Calculated properties

InGeTe2 in R-3m | HSE06 | volume per atom: 28.1 Å^3/atom